{"formula": "TlAgO2", "sg": "R-3m", "xc": "the RPA on a second structure type (on r2SCAN's orbitals)", "relative energy ΔE of the chalcopyrite structure (RPA) [meV per atom]": 160, "absolute value of ΔE_RPA relative to the chalcopyrite-type structure [meV per atom]": 160}